Relaxed structures from a DFT study of Ge on Si's site at the C core of the basal 30° Shockley partial in SiC (P63mc)

They can include metastable forms and reference structures, such as a clean host or a free molecule. Learned potentials proposed many of the starting structures, and made any amorphous part.

The defect in the dipole's cell (C448GeSi447), relaxed in r2SCAN:
896
Lattice="19.1785 -20.1684 -0.681 18.2296 20.1684 0.7312 0 0 12.3107" pbc="T T T"
Si 17.146 0.311 0.034
Si 20.818 -2.199 0.135
C 15.394 -0.33 0.092
Ge 11.879 0.272 0.081
C 17.269 -17.957 0.191
Si 20.833 -17.332 0.194
C 20.886 -15.442 0.248
C 20.897 -5.353 0.243
Si 19.106 -4.729 0.23
C 19.053 -2.834 0.16
C 24.432 -2.8 0.186
Si 15.491 -2.219 0.196
Si 26.209 -2.137 0.197
C 15.552 -15.435 0.285
Si 19.113 -14.809 0.259
C 19.141 -12.914 0.29
C 24.501 -12.926 0.314
Si 15.585 -12.289 0.325
Si 20.925 -12.289 0.291
C 15.593 -10.404 0.325
C 20.932 -10.398 0.303
Si 17.369 -9.773 0.302
Si 22.714 -9.762 0.324
C 17.362 -7.88 0.285
C 22.706 -7.861 0.318
Si 15.583 -7.262 0.3
Si 20.919 -7.244 0.284
C 15.563 -5.376 0.273
Si 13.782 -4.757 0.312
Si 24.473 -4.696 0.279
C 13.741 -2.863 0.277
Si 10.243 -2.327 0.333
C 13.806 -12.904 0.364
C 10.257 -10.391 0.427
C 26.287 -10.402 0.384
Si 12.037 -9.775 0.376
C 12.033 -7.893 0.357
Si 10.253 -7.287 0.418
Si 26.285 -7.211 0.392
C 10.248 -5.415 0.421
C 26.281 -5.299 0.359
Si 28.07 -9.767 0.451
C 28.067 -7.855 0.477
Si 8.476 -4.788 0.495
Si 29.895 -4.698 0.543
C 8.481 -2.912 0.534
C 31.673 -5.35 0.596
C 29.94 -2.801 0.603
Si 4.996 -2.222 0.649
Si 8.653 0.248 0.582
C 3.218 -2.845 0.664
Si 31.753 -2.191 0.689
C 5.071 -0.327 0.747
C 31.88 -0.297 0.836
Si 3.323 0.312 0.775
Si 35.42 0.321 0.837
Si 30.142 0.344 0.91
C 3.423 2.203 0.872
Si 7.048 2.788 0.936
C 8.845 2.115 0.985
C 30.202 2.242 1.025
Si 33.739 2.845 0.961
C 7.088 4.687 0.994
Si 5.302 5.339 0.963
Si 7.111 7.863 1.04
Si 28.48 2.971 1.142
Si 10.697 5.303 1.123
Si 32.017 5.374 1.069
C 10.69 7.216 1.124
C 28.49 4.827 1.163
Si 26.71 5.42 1.241
C 26.708 7.297 1.232
Si 12.473 7.856 1.207
Si 28.488 7.904 1.173
C 12.465 9.756 1.216
Si 24.926 10.399 1.228
C 24.928 12.28 1.223
Si 12.472 12.924 1.248
C 24.998 2.252 1.316
C 12.501 4.698 1.264
C 23.182 4.753 1.323
Si 16.078 5.35 1.329
Si 21.404 5.373 1.343
C 16.053 7.247 1.284
C 21.384 7.265 1.31
Si 17.828 7.877 1.305
Si 23.154 7.897 1.285
C 17.818 9.766 1.293
C 23.149 9.776 1.266
Si 14.249 10.391 1.262
Si 19.597 10.399 1.292
C 14.253 12.292 1.282
C 19.603 12.293 1.299
Si 17.828 12.916 1.308
Si 23.158 12.908 1.269
C 17.852 14.805 1.339
C 23.173 14.791 1.3
Si 16.081 15.439 1.338
Si 21.409 15.431 1.336
Si 25.074 0.353 1.438
C 14.339 2.19 1.425
C 19.707 2.216 1.429
Si 12.525 2.806 1.359
Si 17.918 2.837 1.428
Si 23.224 2.865 1.372
C 17.866 4.726 1.359
C 16.132 17.334 1.399
Si 17.921 17.964 1.416
C 23.343 -0.297 1.527
Si 19.808 0.32 1.536
C 18.001 19.859 1.494
C 18.061 -0.322 1.577
Si 14.468 0.297 1.618
C 19.93 -17.959 1.719
Si 18.166 -17.329 1.738
C 16.394 -2.847 1.734
C 21.73 -2.822 1.696
Si 18.151 -2.21 1.688
Si 23.501 -2.181 1.69
C 18.215 -15.439 1.793
Si 16.446 -14.806 1.823
Si 21.792 -14.815 1.796
C 21.818 -12.916 1.828
Si 18.252 -12.29 1.834
C 18.26 -10.402 1.84
Si 20.039 -9.768 1.838
C 14.695 -7.882 1.848
C 20.031 -7.872 1.825
Si 18.248 -7.253 1.817
C 18.226 -5.365 1.781
C 23.582 -5.334 1.82
Si 16.442 -4.74 1.794
Si 21.782 -4.718 1.776
C 27.207 -2.721 1.816
Si 12.836 -2.249 1.822
C 12.706 -0.375 1.768
C 16.471 -12.913 1.854
Si 12.924 -12.276 1.914
Si 23.606 -12.293 1.85
C 12.928 -10.398 1.907
C 23.61 -10.396 1.869
Si 14.702 -9.772 1.867
Si 25.393 -9.759 1.914
C 25.388 -7.847 1.92
Si 12.913 -7.267 1.884
Si 23.597 -7.23 1.861
C 12.895 -5.38 1.869
Si 11.113 -4.76 1.943
Si 27.191 -4.654 1.904
C 11.067 -2.832 1.949
Si 9.364 -9.775 1.975
C 9.362 -7.899 1.962
Si 7.589 -7.278 2.022
Si 28.965 -7.223 2.034
C 7.597 -5.402 2.046
C 28.976 -5.317 2.051
Si 5.838 -4.75 2.104
Si 7.664 -2.26 2.115
Si 29.052 -2.159 2.144
Si 32.581 -4.722 2.159
C 5.875 -2.856 2.162
C 32.632 -2.825 2.227
Si 2.346 -2.209 2.215
C 7.825 -0.368 2.192
Si 34.431 -2.201 2.266
C 2.418 -0.314 2.292
Si 0.666 0.319 2.315
Si 6.023 0.287 2.275
Si 27.636 0.55 2.348
C 34.52 -0.306 2.365
Si 32.762 0.329 2.401
C 6.124 2.175 2.443
Si 4.342 2.82 2.428
C 29.274 -0.293 2.455
C 32.845 2.219 2.495
C 4.393 4.713 2.486
Si 9.781 2.726 2.617
Si 31.092 2.861 2.566
C 9.791 4.646 2.624
C 31.125 4.75 2.614
Si 8 5.31 2.558
C 8.008 7.223 2.584
C 27.62 2.369 2.705
Si 29.37 5.418 2.694
C 29.377 7.295 2.704
Si 9.792 7.852 2.653
C 9.787 9.757 2.68
Si 11.569 10.394 2.746
Si 25.852 2.918 2.825
C 25.827 4.791 2.798
Si 13.398 5.336 2.803
Si 24.054 5.397 2.845
C 13.377 7.236 2.762
C 24.043 7.282 2.821
Si 15.156 7.868 2.812
Si 20.494 7.884 2.847
Si 25.818 7.903 2.777
C 15.145 9.761 2.807
C 20.486 9.77 2.83
C 25.815 9.777 2.759
Si 16.926 10.395 2.829
Si 22.262 10.402 2.81
C 11.569 12.301 2.772
C 16.932 12.292 2.842
C 22.267 12.29 2.811
Si 15.153 12.916 2.831
Si 20.495 12.915 2.839
C 11.608 2.134 2.895
C 22.357 2.23 2.931
C 15.192 4.715 2.869
C 20.528 4.736 2.894
Si 18.746 5.361 2.891
C 18.721 7.255 2.851
C 15.178 14.808 2.862
C 20.516 14.801 2.869
Si 18.749 15.436 2.887
C 18.794 17.33 2.945
C 26.055 -0.247 2.991
Si 22.447 0.335 3.047
C 17.039 2.206 2.977
Si 15.24 2.825 2.952
Si 20.577 2.848 2.954
C 15.417 -0.336 3.143
C 20.701 -0.311 3.094
Si 17.158 0.31 3.095
C 19.051 -2.834 3.241
Si 20.816 -2.199 3.215
C 17.269 -17.957 3.268
Si 20.835 -17.333 3.27
C 20.887 -15.442 3.325
Si 19.113 -14.809 3.336
C 15.565 -5.379 3.348
C 20.896 -5.354 3.322
Si 19.105 -4.729 3.309
C 13.749 -2.877 3.342
C 24.449 -2.787 3.262
Si 15.496 -2.225 3.263
Si 26.237 -2.117 3.281
Si 11.801 0.254 3.319
C 15.552 -15.434 3.362
C 13.806 -12.904 3.442
C 19.141 -12.914 3.368
C 24.499 -12.923 3.391
Si 15.585 -12.289 3.401
Si 20.925 -12.29 3.368
C 15.593 -10.404 3.4
C 20.932 -10.398 3.38
Si 17.369 -9.773 3.379
Si 22.714 -9.763 3.401
C 12.033 -7.894 3.434
C 17.363 -7.881 3.361
C 22.706 -7.862 3.396
Si 15.584 -7.263 3.377
Si 20.918 -7.245 3.363
C 26.283 -5.299 3.435
Si 13.786 -4.764 3.389
Si 24.479 -4.689 3.356
C 10.256 -10.39 3.505
C 26.288 -10.403 3.462
Si 12.037 -9.775 3.452
Si 28.071 -9.767 3.528
Si 10.253 -7.288 3.486
Si 26.285 -7.211 3.469
C 10.248 -5.417 3.492
C 28.067 -7.855 3.554
Si 8.476 -4.791 3.584
Si 29.894 -4.699 3.626
C 8.475 -2.917 3.645
Si 10.23 -2.316 3.598
C 31.672 -5.35 3.675
C 3.219 -2.844 3.736
C 29.936 -2.803 3.694
Si 4.998 -2.221 3.718
Si 31.748 -2.187 3.774
C 5.081 -0.327 3.79
Si 3.328 0.312 3.832
Si 8.595 0.262 3.838
C 31.86 -0.293 3.932
Si 35.422 0.321 3.914
C 3.427 2.202 3.946
Si 30.102 0.352 4.005
Si 7.036 2.803 4.021
Si 33.739 2.846 4.038
Si 5.299 5.343 4.042
C 8.812 2.139 4.083
C 30.205 2.24 4.109
C 7.082 4.695 4.074
Si 32.018 5.374 4.147
Si 7.111 7.861 4.118
C 10.22 -0.506 4.164
Si 28.474 2.928 4.229
C 28.486 4.803 4.245
Si 10.7 5.298 4.196
C 10.691 7.213 4.2
C 12.504 4.689 4.33
Si 26.712 5.415 4.319
C 26.709 7.294 4.31
Si 12.473 7.855 4.284
Si 28.487 7.906 4.251
C 12.465 9.755 4.294
C 23.15 9.776 4.343
Si 14.249 10.391 4.34
Si 24.926 10.399 4.305
C 24.929 12.281 4.3
Si 12.472 12.924 4.326
Si 23.158 12.909 4.345
C 24.998 2.261 4.39
Si 12.538 2.797 4.426
Si 23.225 2.866 4.447
C 17.865 4.725 4.438
C 23.182 4.754 4.4
Si 16.077 5.349 4.407
Si 21.405 5.373 4.42
C 16.053 7.246 4.362
C 21.384 7.265 4.387
Si 17.828 7.876 4.383
Si 23.154 7.897 4.362
C 17.818 9.766 4.37
Si 19.597 10.399 4.37
C 14.253 12.292 4.36
C 19.603 12.292 4.377
Si 17.828 12.915 4.386
C 17.852 14.805 4.417
C 23.174 14.792 4.373
Si 16.081 15.438 4.416
Si 21.409 15.431 4.411
Si 25.114 0.37 4.498
C 14.359 2.19 4.496
C 19.705 2.215 4.508
Si 17.917 2.835 4.507
C 16.132 17.334 4.477
Si 17.922 17.964 4.494
C 23.364 -0.289 4.588
Si 19.801 0.32 4.617
C 18.002 19.859 4.573
C 18.048 -0.321 4.66
Si 14.542 0.296 4.67
C 19.933 -17.96 4.796
Si 18.167 -17.33 4.816
C 16.387 -2.845 4.814
C 21.735 -2.82 4.771
Si 18.146 -2.21 4.767
Si 23.507 -2.174 4.762
C 12.853 -0.369 4.767
C 18.215 -15.44 4.87
Si 16.446 -14.806 4.901
Si 21.789 -14.811 4.875
C 16.47 -12.912 4.932
C 21.817 -12.914 4.906
Si 18.251 -12.29 4.912
Si 23.606 -12.293 4.928
C 18.259 -10.402 4.918
C 23.61 -10.396 4.947
Si 14.707 -9.778 4.945
Si 20.038 -9.768 4.916
C 14.706 -7.895 4.925
C 20.03 -7.872 4.903
Si 18.247 -7.254 4.895
Si 23.598 -7.23 4.937
C 12.928 -5.422 4.947
C 18.224 -5.365 4.86
C 23.583 -5.335 4.894
Si 16.438 -4.74 4.873
Si 21.785 -4.716 4.852
C 27.198 -2.731 4.898
Si 12.877 -2.264 4.887
Si 12.924 -12.275 4.991
C 12.929 -10.397 4.984
Si 25.394 -9.759 4.991
C 9.365 -7.891 5.04
C 25.388 -7.847 4.997
Si 12.93 -7.289 4.962
Si 11.155 -4.839 5.018
Si 27.189 -4.657 4.982
C 11.169 -3.009 5.021
Si 9.366 -9.771 5.053
Si 7.588 -7.278 5.101
Si 28.965 -7.225 5.112
C 7.59 -5.406 5.125
C 28.973 -5.321 5.13
Si 5.828 -4.756 5.183
Si 32.583 -4.723 5.236
C 5.843 -2.87 5.241
Si 7.602 -2.251 5.197
Si 29.022 -2.148 5.223
C 32.637 -2.828 5.303
Si 2.353 -2.209 5.292
Si 34.433 -2.201 5.342
C 7.614 -0.358 5.292
C 2.437 -0.313 5.368
C 34.527 -0.306 5.439
Si 0.674 0.318 5.392
Si 5.928 0.303 5.366
C 29.162 -0.262 5.515
Si 32.774 0.331 5.47
C 6.1 2.189 5.523
Si 4.332 2.832 5.508
C 32.848 2.221 5.572
Si 31.096 2.863 5.64
C 4.388 4.721 5.564
Si 8.002 5.311 5.635
Si 9.8 2.74 5.686
C 9.797 4.653 5.701
C 31.127 4.751 5.691
C 8.008 7.223 5.662
Si 9.793 7.85 5.73
C 27.591 2.373 5.778
Si 29.372 5.42 5.764
C 13.374 7.23 5.839
C 29.377 7.296 5.778
C 9.787 9.756 5.757
C 25.816 9.779 5.836
Si 11.569 10.394 5.823
C 11.569 12.301 5.85
C 10.244 -0.516 5.902
Si 25.837 2.929 5.9
C 15.19 4.713 5.949
C 25.822 4.798 5.878
Si 13.394 5.326 5.881
Si 24.051 5.401 5.923
C 18.722 7.255 5.928
C 24.042 7.284 5.899
Si 15.154 7.866 5.889
Si 20.494 7.885 5.924
Si 25.818 7.904 5.854
C 15.144 9.759 5.885
C 20.486 9.771 5.908
Si 16.926 10.394 5.907
Si 22.263 10.403 5.887
C 16.932 12.291 5.92
C 22.268 12.292 5.888
Si 15.153 12.915 5.908
Si 20.496 12.915 5.916
C 15.179 14.807 5.939
C 20.518 14.803 5.947
C 25.948 -0.285 6.047
C 11.638 2.153 5.956
C 22.361 2.23 6.008
Si 15.237 2.823 6.032
Si 20.58 2.847 6.031
C 20.529 4.736 5.972
Si 18.747 5.361 5.968
Si 18.75 15.437 5.965
C 18.797 17.331 6.022
Si 22.46 0.335 6.115
Si 27.59 0.554 6.142
C 17.037 2.206 6.059
C 15.4 -0.332 6.247
C 20.711 -0.311 6.168
Si 11.87 0.263 6.209
Si 17.149 0.311 6.19
C 17.269 -17.957 6.346
Si 20.834 -17.332 6.349
C 19.055 -2.835 6.316
C 24.432 -2.8 6.341
Si 20.82 -2.199 6.29
C 15.552 -15.435 6.44
C 20.886 -15.442 6.403
Si 19.113 -14.809 6.414
C 19.141 -12.914 6.446
Si 20.925 -12.29 6.446
C 17.363 -7.88 6.441
Si 20.919 -7.244 6.44
C 15.564 -5.378 6.428
C 20.898 -5.354 6.398
Si 19.107 -4.73 6.386
Si 24.473 -4.696 6.434
C 13.745 -2.866 6.434
Si 15.494 -2.221 6.351
Si 26.209 -2.137 6.353
C 13.805 -12.904 6.52
C 24.501 -12.926 6.469
Si 15.585 -12.289 6.48
C 15.593 -10.405 6.481
C 20.932 -10.398 6.458
C 26.288 -10.403 6.539
Si 12.036 -9.776 6.531
Si 17.369 -9.773 6.458
Si 22.714 -9.762 6.479
C 12.033 -7.895 6.512
C 22.706 -7.861 6.473
Si 15.583 -7.263 6.455
Si 26.285 -7.211 6.547
C 26.281 -5.299 6.514
Si 13.783 -4.759 6.469
Si 10.25 -2.32 6.493
C 10.257 -10.392 6.583
Si 28.07 -9.767 6.606
C 28.066 -7.855 6.632
Si 10.253 -7.287 6.573
C 10.249 -5.415 6.577
Si 8.479 -4.786 6.651
Si 29.895 -4.698 6.699
C 8.486 -2.907 6.69
Si 8.665 0.247 6.745
C 31.673 -5.35 6.752
C 3.219 -2.845 6.819
C 29.94 -2.801 6.759
Si 4.997 -2.222 6.804
Si 31.753 -2.191 6.845
C 5.071 -0.327 6.901
Si 3.323 0.312 6.93
C 31.88 -0.297 6.991
Si 35.42 0.321 6.992
C 3.424 2.203 7.027
Si 30.142 0.344 7.065
C 8.847 2.115 7.143
Si 7.049 2.788 7.092
Si 33.739 2.845 7.116
Si 5.302 5.338 7.118
C 30.202 2.242 7.18
C 7.09 4.686 7.15
Si 32.017 5.374 7.225
Si 7.111 7.861 7.195
Si 28.48 2.971 7.297
C 28.49 4.827 7.319
Si 10.698 5.298 7.277
C 10.69 7.213 7.279
Si 28.488 7.904 7.328
C 12.498 4.684 7.414
Si 26.71 5.42 7.396
C 16.053 7.246 7.44
C 26.708 7.297 7.387
Si 12.473 7.855 7.361
Si 23.154 7.897 7.44
C 12.465 9.755 7.371
C 17.818 9.766 7.448
C 23.149 9.776 7.421
Si 14.249 10.391 7.417
Si 19.597 10.399 7.448
Si 24.926 10.399 7.383
C 14.253 12.292 7.437
C 24.928 12.28 7.378
Si 12.472 12.924 7.403
Si 23.158 12.908 7.425
C 24.999 2.252 7.471
Si 12.525 2.786 7.509
Si 23.224 2.865 7.528
C 17.866 4.726 7.515
C 23.182 4.753 7.478
Si 16.078 5.35 7.484
Si 21.405 5.373 7.499
C 21.384 7.265 7.465
Si 17.829 7.876 7.46
C 19.603 12.293 7.455
Si 17.827 12.915 7.463
C 17.852 14.805 7.494
C 23.173 14.791 7.455
Si 16.081 15.439 7.493
Si 21.409 15.431 7.491
Si 25.074 0.353 7.593
C 14.341 2.189 7.579
C 19.707 2.216 7.585
Si 17.919 2.837 7.584
C 16.131 17.334 7.555
Si 17.921 17.964 7.571
C 18.001 19.859 7.649
C 18.064 -0.322 7.732
C 23.344 -0.297 7.683
Si 19.81 0.32 7.692
Si 18.153 -2.211 7.843
Si 23.502 -2.181 7.846
C 12.664 -0.354 7.848
Si 14.455 0.297 7.757
C 19.93 -17.959 7.874
Si 18.166 -17.329 7.893
C 18.215 -15.439 7.948
C 18.227 -5.366 7.937
Si 16.443 -4.741 7.949
Si 21.783 -4.718 7.932
C 16.397 -2.848 7.889
C 21.731 -2.823 7.852
Si 16.446 -14.806 7.979
Si 21.791 -14.815 7.951
C 16.471 -12.913 8.01
C 21.818 -12.916 7.983
Si 18.252 -12.29 7.99
Si 23.606 -12.293 8.005
C 18.26 -10.402 7.995
C 23.61 -10.396 8.024
Si 14.703 -9.773 8.022
Si 20.039 -9.768 7.994
C 14.695 -7.882 8.003
C 20.031 -7.872 7.98
Si 12.913 -7.269 8.039
Si 18.248 -7.254 7.972
Si 23.598 -7.23 8.017
C 12.894 -5.383 8.023
C 23.582 -5.334 7.975
C 27.207 -2.721 7.972
Si 12.83 -2.238 7.964
Si 12.924 -12.276 8.069
C 12.928 -10.399 8.062
Si 9.364 -9.775 8.13
Si 25.393 -9.759 8.069
C 9.362 -7.9 8.117
C 25.388 -7.847 8.075
Si 11.114 -4.761 8.099
Si 27.191 -4.654 8.059
C 11.068 -2.835 8.105
Si 7.589 -7.277 8.177
Si 28.965 -7.223 8.189
C 7.597 -5.402 8.2
C 28.976 -5.317 8.206
Si 5.837 -4.75 8.259
Si 32.581 -4.722 8.315
C 5.874 -2.856 8.317
Si 7.663 -2.26 8.271
Si 29.052 -2.159 8.299
C 7.821 -0.367 8.346
C 32.632 -2.825 8.383
Si 2.346 -2.209 8.369
Si 34.431 -2.201 8.421
C 2.417 -0.313 8.446
Si 6.021 0.287 8.43
C 34.52 -0.306 8.52
Si 0.665 0.319 8.47
Si 27.636 0.55 8.503
C 29.274 -0.293 8.61
Si 32.762 0.33 8.557
C 6.123 2.175 8.598
Si 4.342 2.82 8.583
C 4.393 4.713 8.641
C 32.845 2.219 8.65
Si 31.092 2.861 8.721
Si 8 5.311 8.714
C 8.008 7.223 8.739
Si 9.78 2.728 8.774
C 9.791 4.647 8.78
C 31.125 4.75 8.77
Si 29.37 5.418 8.85
Si 9.792 7.852 8.807
C 9.787 9.757 8.834
C 27.62 2.369 8.861
C 13.376 7.234 8.915
C 29.377 7.295 8.859
Si 25.818 7.903 8.933
C 25.815 9.777 8.914
Si 11.569 10.394 8.901
C 11.569 12.301 8.927
Si 25.852 2.918 8.981
C 15.191 4.714 9.023
C 20.528 4.736 9.05
C 25.827 4.791 8.954
Si 13.396 5.334 8.953
Si 18.746 5.361 9.046
Si 24.054 5.397 9.001
C 18.721 7.255 9.006
C 24.043 7.282 8.977
Si 15.155 7.868 8.966
Si 20.494 7.884 9.002
C 15.144 9.76 8.962
C 20.486 9.77 8.985
Si 16.926 10.395 8.984
Si 22.262 10.402 8.965
C 16.932 12.292 8.997
C 22.267 12.29 8.966
Si 15.153 12.916 8.986
Si 20.495 12.915 8.994
C 15.178 14.808 9.017
C 20.516 14.801 9.024
Si 18.748 15.436 9.042
C 26.055 -0.247 9.146
C 11.607 2.135 9.051
C 17.039 2.206 9.132
C 22.357 2.23 9.087
Si 15.239 2.824 9.107
Si 20.577 2.848 9.109
C 18.794 17.33 9.1
Si 17.155 0.31 9.244
Si 22.447 0.335 9.203
C 15.412 -0.336 9.285
C 20.701 -0.311 9.25
C 17.269 -17.957 9.423
Si 20.834 -17.333 9.425
C 19.051 -2.834 9.397
C 24.449 -2.787 9.418
Si 15.495 -2.225 9.414
Si 20.816 -2.199 9.37
Si 26.237 -2.117 9.436
Si 11.791 0.249 9.444
C 15.552 -15.434 9.517
C 20.887 -15.442 9.481
Si 19.113 -14.809 9.492
C 19.141 -12.914 9.523
C 24.499 -12.922 9.546
Si 20.925 -12.29 9.524
C 20.932 -10.398 9.535
Si 17.37 -9.773 9.535
C 17.363 -7.881 9.517
Si 15.584 -7.263 9.532
Si 20.918 -7.245 9.518
C 15.565 -5.379 9.502
C 20.897 -5.354 9.478
Si 13.785 -4.763 9.538
Si 19.105 -4.729 9.465
Si 24.479 -4.689 9.511
C 13.748 -2.876 9.484
C 13.806 -12.904 9.597
Si 15.585 -12.289 9.556
C 15.593 -10.405 9.555
C 26.287 -10.402 9.617
Si 12.037 -9.776 9.607
Si 22.714 -9.763 9.557
C 12.033 -7.894 9.589
C 22.706 -7.862 9.551
Si 10.252 -7.288 9.641
Si 26.285 -7.211 9.624
C 10.247 -5.418 9.647
C 26.283 -5.299 9.59
C 10.256 -10.39 9.661
Si 28.07 -9.767 9.683
C 28.067 -7.854 9.709
Si 8.475 -4.793 9.739
Si 10.226 -2.32 9.75
C 31.672 -5.35 9.83
Si 29.894 -4.699 9.781
C 8.471 -2.92 9.8
C 29.936 -2.803 9.849
C 3.218 -2.844 9.891
Si 4.997 -2.221 9.873
Si 31.748 -2.187 9.929
C 5.077 -0.326 9.943
Si 3.325 0.312 9.987
Si 8.587 0.262 9.991
C 31.86 -0.293 10.088
Si 35.422 0.321 10.07
C 3.425 2.202 10.101
Si 30.102 0.352 10.16
C 8.809 2.14 10.239
Si 7.033 2.804 10.176
Si 33.739 2.846 10.193
C 7.08 4.697 10.229
Si 5.298 5.344 10.197
C 10.208 -0.512 10.313
C 30.205 2.24 10.265
Si 32.018 5.374 10.302
Si 7.11 7.863 10.273
Si 28.474 2.928 10.384
C 28.486 4.803 10.4
Si 10.698 5.302 10.35
C 10.69 7.216 10.355
Si 12.473 7.855 10.438
Si 28.487 7.906 10.406
C 12.465 9.755 10.449
C 24.998 2.261 10.546
C 12.504 4.698 10.482
Si 26.712 5.415 10.474
C 16.052 7.246 10.517
C 21.384 7.265 10.543
C 26.709 7.294 10.465
Si 17.828 7.876 10.538
Si 23.154 7.897 10.517
C 17.818 9.765 10.526
C 23.15 9.776 10.498
Si 14.249 10.391 10.495
Si 19.597 10.399 10.526
Si 24.926 10.399 10.46
C 14.253 12.292 10.515
C 19.603 12.292 10.533
C 24.929 12.281 10.455
Si 12.472 12.924 10.481
Si 17.828 12.915 10.541
Si 23.158 12.909 10.5
C 23.173 14.792 10.528
Si 12.538 2.809 10.574
Si 23.224 2.866 10.603
C 17.864 4.725 10.593
C 23.182 4.754 10.555
Si 16.076 5.349 10.562
Si 21.405 5.373 10.576
C 17.852 14.805 10.572
Si 16.081 15.438 10.571
Si 21.409 15.431 10.566
C 16.132 17.334 10.632
Si 17.922 17.964 10.649
C 23.364 -0.289 10.743
Si 25.113 0.37 10.654
C 14.355 2.191 10.651
C 19.704 2.215 10.664
Si 17.916 2.835 10.662
C 18.002 19.859 10.728
C 18.043 -0.32 10.813
Si 14.544 0.295 10.812
Si 19.798 0.32 10.772
C 21.735 -2.82 10.927
Si 18.144 -2.209 10.921
Si 23.506 -2.174 10.918
C 12.867 -0.389 10.86
C 19.932 -17.96 10.952
Si 18.167 -17.33 10.971
C 18.215 -15.44 11.026
Si 21.788 -14.811 11.03
C 18.223 -5.364 11.015
C 23.583 -5.334 11.05
Si 16.437 -4.739 11.027
Si 21.785 -4.716 11.008
C 16.384 -2.843 10.968
Si 12.877 -2.271 11.029
Si 16.446 -14.806 11.057
C 16.47 -12.912 11.088
C 21.817 -12.913 11.061
Si 12.924 -12.275 11.146
Si 18.251 -12.29 11.067
Si 23.605 -12.293 11.084
C 12.929 -10.397 11.14
C 18.259 -10.402 11.073
C 23.61 -10.396 11.102
Si 14.707 -9.778 11.1
Si 20.038 -9.768 11.072
Si 25.394 -9.759 11.147
C 14.706 -7.895 11.08
C 20.03 -7.872 11.058
Si 12.93 -7.288 11.117
Si 18.246 -7.253 11.05
Si 23.598 -7.23 11.093
C 12.928 -5.42 11.1
Si 27.189 -4.657 11.137
C 27.198 -2.731 11.053
Si 9.365 -9.772 11.208
C 9.364 -7.892 11.196
C 25.388 -7.846 11.153
Si 11.154 -4.84 11.172
C 11.168 -3.01 11.172
Si 7.587 -7.279 11.256
Si 28.965 -7.224 11.267
C 7.588 -5.407 11.28
C 28.973 -5.321 11.285
Si 5.827 -4.757 11.338
Si 32.583 -4.723 11.392
C 5.84 -2.871 11.396
Si 7.598 -2.253 11.352
Si 2.353 -2.209 11.447
Si 29.022 -2.148 11.378
C 7.603 -0.358 11.443
C 32.637 -2.828 11.458
Si 34.433 -2.201 11.497
C 2.436 -0.313 11.523
Si 0.673 0.318 11.547
Si 5.921 0.304 11.519
C 34.527 -0.306 11.595
Si 32.774 0.331 11.626
C 29.162 -0.262 11.671
C 6.098 2.189 11.678
C 32.848 2.221 11.728
Si 4.331 2.833 11.663
C 4.387 4.722 11.72
Si 9.79 2.757 11.84
Si 31.096 2.863 11.795
C 31.127 4.751 11.846
Si 7.999 5.316 11.79
C 8.006 7.226 11.817
C 27.591 2.373 11.934
C 9.791 4.665 11.856
Si 29.372 5.42 11.919
C 29.377 7.296 11.933
Si 9.792 7.852 11.885
C 9.787 9.757 11.912
C 10.201 -0.535 12.033
C 25.822 4.798 12.033
Si 13.394 5.331 12.036
C 13.374 7.233 11.994
Si 15.154 7.867 12.044
Si 25.818 7.904 12.01
C 15.144 9.76 12.04
C 25.816 9.779 11.991
Si 11.57 10.394 11.979
Si 22.263 10.403 12.042
C 11.569 12.301 12.005
C 22.268 12.292 12.044
C 11.629 2.226 12.11
Si 25.837 2.929 12.055
C 15.189 4.713 12.104
C 20.529 4.736 12.127
Si 18.746 5.361 12.123
Si 24.051 5.401 12.078
C 18.722 7.255 12.084
C 24.042 7.284 12.054
Si 20.494 7.885 12.08
C 20.486 9.771 12.063
Si 16.926 10.395 12.062
C 16.932 12.291 12.075
Si 15.153 12.916 12.063
Si 20.496 12.915 12.072
C 15.179 14.807 12.095
C 20.518 14.802 12.102
Si 18.75 15.437 12.12
C 25.948 -0.285 12.202
C 17.035 2.206 12.214
C 22.36 2.23 12.163
Si 15.234 2.823 12.188
Si 20.579 2.847 12.186
C 18.797 17.331 12.178
C 20.709 -0.311 12.322
Si 22.458 0.335 12.27
Si 27.59 0.554 12.297
